Task: estimate the r2SCAN+rVV10 result for one O2 molecule on free-standing monolayer h-BN with a four-atom hole (one N and its three neighbours) whose 6 rim atoms are replaced by O (in its physisorption well).
Answer: centre-of-mass height above the mid-plane of the sheet 2.24 Å, lateral center-of-mass offset from the defect center 0.39 Å, acute angle between the molecule's axis and the sheet's normal 61 degrees, q_Bader(molecule) -0.01 e, d_min(O_mol–B_sheet) 3.24 Å and shortest distance from the molecule's O to the sheet's O 3.11 Å

Task: estimate the RPBE result for a silicon monovacancy in cubic RuSi (#221) (remark: the same calculation in r2SCAN missed its lab check on diffusion in compounds).
Answer: effective energy of formation of the defect at 300 °C, stoichiometric crystal 0.66 eV

Task: estimate the r2SCAN meta-GGA result for an O atom (bonded to 3 In and 1 Zn; 3.00 Å from the defect) at interstitial H (charge +1; as a hydroxyl; nearest metals Ga at 2.5 Å, In at 2.6 Å, In at 2.6 Å, Zn at 2.8 Å and In at 2.9 Å) in amorphous In-Ga-Zn oxide (In:Ga:Zn = 2:1:1) (remark: not checked against measurements; a learned potential made the glass; without the cell's charged background, about 0.2 eV higher per unit of positive charge; with the core hole its sign may differ).
Answer: O 1s XPS binding energy shift (initial-state approximation) referenced to the mean of all O sites in the defect-free film -0.13 eV and initial-state chemical shift of the O 1s XPS binding energy from the same atom's defect-free value 0.04 eV

Q: What does transition-state theory on r2SCAN+rVV10 give for an individual nickel atom on otherwise adsorbate-free NiSi(010) (Pnma indexing, smallest lattice constant b) (remark: this method missed its lab check on barriers; the thin slab distorts; the surface is metastable, as it has a lower form)?
A: The rate constant k_hop(25 °C) per path, easiest direction is 1.7e-09 s⁻¹, the rate constant k_hop(100 °C) per path, easiest direction is 3.7e-05 s⁻¹, the rate constant k_hop(250 °C) per path, easiest direction is 3.2 s⁻¹ and the rate constant k_hop(400 °C) per path, easiest direction is 1700 s⁻¹.

Task: estimate the PBEsol + Boltzmann transport with a constant relaxation time result for Heusler Cu2TiIn (Fm-3m) (r2SCAN structure) (remark: the same calculation in r2SCAN missed its lab check on Hall coefficients for a constant mean free path).
Answer: initial slope dρ_H/dB of the ordinary Hall resistivity at 295 K (negative if electron-like) -2.31 ×10⁻¹⁰ m³/C

Task: estimate the DD-PBE0 on HSE06 geometries result for B on Si's site next to a vacancy of Si in diamond cubic Si (Fd-3m) (charge -1, spin 1, about C3v symmetry).
Answer: combined contribution of all boron atoms to the net spin magnetisation 0.00 electrons and combined contribution of all silicon atoms to the net spin magnetisation 2.00 electrons

Task: estimate the r2SCAN meta-GGA result for a Zn atom (bonded to 4 O; 3.96 Å from the defect) at an O vacancy holding two H (charge 0; as two H on metals; the missing O was bonded to 2 In and 1 Ga; nearest metals Ga at 1.7 Å, In at 2.0 Å, In at 2.4 Å, Ga at 3.3 Å and Zn at 3.8 Å) in reduced-density amorphous InGaZnO₄ (ρ = 4.75 g cm⁻³) (remark: not checked against measurements; a learned potential made the glass; with the core hole its sign may differ).
Answer: Zn 1s XPS binding energy shift (initial-state approximation) referenced to the mean of all Zn sites in the defect-free film 0.00 eV and initial-state chemical shift of the Zn 1s XPS binding energy from the same atom's defect-free value -0.04 eV

Q: What does HSE06 hybrid DFT give for an aluminum-on-nitrogen antisite in wurtzite AlN (charge +1, spin 3/2, about C3v symmetry, nucleus: Al with 4 N at 1.88 to 2.12 Å and 4 Al at 2.39 to 2.61 Å, 2.39 Å from the atom with the most spin)?
A: The aluminum-27 nuclear quadrupole coupling eQV_zz/h is 9.13 MHz, the EFG asymmetry parameter η is 0.00, the net spin within the atom's Voronoi cell is 0.135 electrons, the l = 0 projected spin population in the atom's PAW sphere is 0.003 electrons, the p contribution to the site's PAW-sphere spin magnetisation is 0.034 electrons and the d-orbital spin population in the atom's PAW sphere is 0.024 electrons.

Task: estimate the RPBE//r2SCAN+rVV10 result for the reaction EtSH → C2H5S* + H* (by C-H scission; EtSH = ethanethiol) on clean Ru(0001) surface (1.01 nm² supercell) (remark: r2SCAN+rVV10 missed its lab check on barriers; a lower path may exist).
Answer: activation barrier from the adsorbed state 0.85 eV and transition-state energy relative to the separated reactants 0.15 eV

Q: What does transition-state theory on rev-vdW-DF2//r2SCAN+rVV10 give for the reaction O-[C5H13O2Si]* + RuCp2 → O-Ru(C5H5)* + [C5H13O2Si]C5H5 (RuCp2 = bis(cyclopentadienyl)ruthenium) at a full inhibitor layer of trimethoxy(propyl)silane (bound by Si(nPr)(OMe)3 + H* → SiC5H13O2* + CH4O; 2.8 per nm²) on amorphous SiO₂ with 4.1 OH/nm² (supercell area 1.45 nm², p_gas = 10 Pa) (remark: not checked against measurements; from a constrained structure, not a true saddle; one patch of a glass that a learned potential made; the slab has a lower form; with estimated vibrations)?
A: The kB T² d ln k/dT for the reaction from the adsorbed state at 250 °C is 5.25 eV, the log10(k/s⁻¹) from the adsorbed state at 250 °C is -39.0 and the decadic logarithm of the reaction probability per incident molecule at 250 °C is -51.7.

Q: What does LAK on r2SCAN geometries give for a Zn atom (neighbours O at 1.92, 1.94 and 1.96 Å; nearest metal Zn at 2.75 Å; 1.72 Å from the defect) at an O vacancy (charge +1; the missing O was bonded to 2 In and 2 Zn; nearest metals Zn at 1.7 Å, In at 2.3 Å, In at 2.8 Å, Zn at 3.1 Å and Ga at 3.1 Å) in a-InGaZnO (In:Ga:Zn = 1:1:2) (remark: a learned potential made the glass; it may ionize in a larger cell; this form is never the stable one in HSE06)?
A: The site-projected s spin magnetisation (PAW sphere) is 0.044 electrons, the p spin population ρp inside the atom's PAW sphere is 0.044 electrons and the d-orbital spin population in the atom's PAW sphere is 0.009 electrons.

Task: estimate the r2SCAN+rVV10//rev-vdW-DF2 result for the reaction TiI4* + SiH3* → TiI3* + SiH3I* on Si/Ti-terminated C54-TiSi2(131) (axes a < b < c) (remark: the same calculation in rev-vdW-DF2 missed its lab check; the saddle has no imaginary mode on a rigid slab).
Answer: barrier height from the separately adsorbed reactants 1.56 eV

Task: estimate the a collision-limit estimate on CCSD(T)//PBE0-D3(BJ) result for the gas-phase reaction SnCl2(C2H4) → SnCl2 + C2H4 (remark: not checked against measurements; a ligand is only loosely held; at the collision or kT/h limit).
Answer: log10(k∞,max/s⁻¹) at 200 °C 13.0

Task: estimate the r2SCAN ΔSCF on r2SCAN+rVV10 geometries result for a surface Si atom (bonded to 3 Co and 2 Si, and to N and Sn of the adsorbate; 0.1 Å above the adsorbate-free surface's top heavy atom) beside intact adsorbed Sn(NMe2)4 on clean CoSi₂(111) surface with Si–Co–Si trilayer termination (adsorption density 0.91 nm⁻²) (remark: its lab check passed, but had no case like this; partly dissociated, with a bond stretched by over 18%; at best metastable, as a reacted form is lower).
Answer: binding energy Eb of the silicon 2p3/2 level with respect to the Fermi energy after calibration to one experimental line 99.51 eV, XPS chemical shift of Si 2p3/2 from the substrate component 0.12 eV, initial-state term of ΔEB(Si 2p3/2) relative to the substrate line 0.10 eV and final-state component of the Si 2p3/2 CLS (referenced to the substrate line) 0.02 eV

Q: What does RPBE//r2SCAN+rVV10 give for the ligand transfer F* + GaCl3 → Cl* + GaFCl2, which hands Cl to a top Zr atom (originally bonded to 5 F and 3 O) on fluorinated m-ZrO₂(1̄11) with 18.0 F/nm² (1.33 nm² surface cell) (remark: not checked against measurements; the starting site has a lower form; the surface is metastable, as it has a lower form)?
A: The energy of adsorption before the reaction step (negative if bound) is 0.36 eV.

Task: estimate the r2SCAN + spin-orbit coupling result for cubic In₂RuLi (#225) (remark: not checked against measurements).
Answer: ballistic-limit conductance per cross-sectional area, current crossing the (001) plane 0.754 ×10¹⁵ S/m², ballistic-limit conductance per cross-sectional area, current crossing the (110) plane 0.746 ×10¹⁵ S/m², ballistic-limit conductance per cross-sectional area, current crossing the (111) plane 0.735 ×10¹⁵ S/m² and mean ballistic G/A, averaged over all planes 0.747 ×10¹⁵ S/m²

Task: estimate the rev-vdW-DF2 result for SiF₄ adsorbed on the (101̄2) facet of TaSi₂ with Si as the terminating layer (remark: this method missed its lab check on binding energies).
Answer: ΔG of adsorption at 200 °C and a pressure of 10 Pa, harmonic adsorbate model 0.85 eV, ΔG of adsorption at 300 °C and a pressure of 10 Pa, harmonic adsorbate model 1.06 eV and ΔG of adsorption at 400 °C and a pressure of 10 Pa, harmonic adsorbate model 1.26 eV

Task: estimate the r2SCAN+rVV10 result for one H2O molecule in SiOₓ glass (x = 1.5, simulated as Si₄₄O₆₆) (single-cell bottleneck in a ring containing 8 silicon and 6 oxygen atoms, center-to-nearest-atom distance 2.11 Å in the pristine glass, closest approach 1.64 Å between H and O) (remark: not checked against measurements; the glass is a bond-switching model).
Answer: ETS − E_gas for permeation (TS: highest point of the easiest path through the glass, gas: free-gas reference state) 0.45 eV, ETS − E_min for diffusion (TS: highest point of the easiest path through the glass, min: lowest-energy site) 1.10 eV and zero-point energy correction to the permeation barrier 0.12 eV

Task: estimate the harmonic transition-state theory on RPBE//rev-vdW-DF2 result for the reaction SiCl3CH3* → CH3* + SiCl3* on Si-terminated NbSi2(10-12) (remark: a lower path, on which other bonds change too, may exist; only an estimate, as no saddle converged).
Answer: lg(k_rev/s⁻¹) at 300 °C, site-normalised, unit coverages -5.3 and log10 of the reactive sticking probability at 300 °C -24.3

Q: What does LC-ωPBE-D3(BJ)/SMD//B3LYP-D4 give for the aqueous cleavage of the Si-H bond of Si(SiH3)(CH3)(OH)-H (a cluster model of silicon with carbon) by HF2⁻ (3 further explicit waters, etchant at 1 mol/L, associative path) (remark: this method missed its lab check)?
A: The Gibbs energy change ΔG for forming the prereaction complex from the separated reactants at 25 °C is 23.4 kJ mol⁻¹, the ΔG‡(TS1) relative to separated reactants (Si–F formation + 2 H transfers, 25 °C) is 63.2 kJ mol⁻¹, the free energy of the adduct intermediate relative to the isolated reactants at 25 °C is 47.9 kJ mol⁻¹, the ΔG(TS2, Si–H cleavage + H transfer) vs. separated reactants at 25 °C is 69.3 kJ mol⁻¹ and the ΔGPC relative to isolated reactants (T = 25 °C) is -64.6 kJ mol⁻¹.

Task: estimate the ωB97M-V//ωB97X-D3(BJ) result for the gas-phase dissociative ionization e⁻ + CCl2Br2 → CClBr2⁺ + Cl + 2 e⁻.
Answer: thermochemical onset at 0 K 10.78 eV

Task: estimate the ωB97M-V//ωB97X-D3(BJ) result for dissociative ionization of gaseous AlH(NH₃) into Al(NH₃) + H⁺ + 2 e⁻ by electron impact (remark: not checked against measurements; a structure keeps a stray imaginary mode).
Answer: thermochemical onset at 0 K 16.60 eV

Task: estimate the DFT-LDA result for t-phase ZrO₂ (space group P42/nmc) with 6.25 cation% La and 3.12 cation% Mo (zero stress, one Zr₂₉La₂MoO₆₄ special quasirandom structure (SQS)) (remark: not checked against measurements).
Answer: ε∞ (mean) 5.62

Task: estimate the a mean-field microkinetic model on rev-vdW-DF2 (worse than guessing on published processes) result for thermal ALD of CoAl on Al/Co-terminated CoAl(110) using sequential pulses of Co(iPr-dad)2, AlI₃ and H₂ (doses: 10 Pa for 2 s then 100 Pa for 10 s then 100 Pa for 10 s, with 5 s purges, iPr-dad: 1,4-diisopropyl-1,4-diazabutadiene) (remark: this model missed its lab check; the model has no sink for the precursor's carbon, so any that stays limits growth; no sign that the precursor is stable; rests on which adsorbates are assumed to crowd each other; the precursor may go on decomposing, so the real window may end far lower; the film may be impure; by-products leave only because the model's crowding weakens their binding).
Answer: upper temperature limit of the ALD window (scanned from 50 to 400 °C) 400 °C

Task: estimate the ωB97M-V//ωB97X-D3(BJ) result for loss of GeH₃ from gas-phase B(GeH₃)Cl₂⁺ to form BCl₂⁺ (remark: not checked against measurements).
Answer: dissociation energy (T = 0 K) 1.17 eV

Q: What does r2SCAN meta-GGA give for PtBi2 (Pbca) (axes a < b < c) (remark: without dispersion, so weakly bound layers or chains may lie too far apart)?
A: The lattice parameter a is 6.797 Å, the b is 6.873 Å and the length of lattice vector c is 13.507 Å.

Task: estimate the scalar-relativistic LDA result for an isolated pair of neutral B and Rh atoms (lowest electronic state found, head-on collision, by centre-of-mass energy) (remark: not checked against measurements).
Answer: distance of closest approach r0 at E = 1 eV 1.218 Å, distance of closest approach r0 at E = 3 eV 1.184 Å, distance of closest approach r0 at E = 10 eV 1.099 Å, distance of closest approach r0 at E = 30 eV 0.965 Å, distance of closest approach r0 at E = 100 eV 0.776 Å and distance of closest approach r0 at E = 300 eV 0.579 Å

Q: What does HSE06 hybrid DFT give for an interstitial copper atom complexed with silicon on the hafnium site in monoclinic HfO₂ (#14) (lowest formation energy configuration for each q) (remark: not checked against measurements)?
A: The lowest eigenvalue of the elastic dipole tensor in charge state +1, with the Fermi level at the VBM (positive for lattice expansion) is -13.8 eV, the elastic dipole tensor, middle principal component, q = +1, EF at VBM, positive if the defect expands the lattice is -0.6 eV and the elastic dipole tensor, max. principal value (q = +1, EF at VBM, > 0 for expansion) is 10.5 eV.

Task: estimate the HSE06 hybrid DFT result for an interstitial nickel atom in wurtzite ZnO (remark: a lower state may be missing; a further charge may be stable; this method missed its lab check).
Answer: q_max (stable charge states) 2 e and lower limit of the stable charge states 0.00 e

Task: estimate the rev-vdW-DF2 result for the reaction Sc(Me-amd)* → Sc* + Me-amd* on Al/Sc-terminated Al3Sc(111) (Me-amd: N,N'-dimethylacetamidinate) (remark: this method puts whole depositions too far uphill).
Answer: reaction energy at infinite separation of the adsorbed species 0.98 eV

Task: estimate the HSE06-D3//r2SCAN+rVV10 result for H₂O on clean InAs(110) (intact molecule, surface coverage 0.64 nm^-2) (remark: the same calculation in r2SCAN+rVV10 missed its lab check).
Answer: adsorbate binding energy Eb (more negative = stronger binding) -0.82 eV

Task: estimate the harmonic transition-state theory on r2SCAN+rVV10//rev-vdW-DF2 result for the loss of one H atom from adsorbed HCOOH to the Rh(111) surface, leaving COOH* and H*, at a chlorine precoverage of 6.0 atoms per nm² (surface cell area 1.01 nm²) (remark: the same calculation in rev-vdW-DF2 missed its lab check on clean surfaces' barriers; the slab's lower magnetic state isn't used).
Answer: log10 of the forward rate constant in s⁻¹ at 200 °C 7.6, log10 of the forward rate constant in s⁻¹ at 300 °C 8.4, log10 of the forward rate constant in s⁻¹ at 400 °C 8.9 and lg(k_rev/s⁻¹) at 300 °C, site-normalised, unit coverages 5.1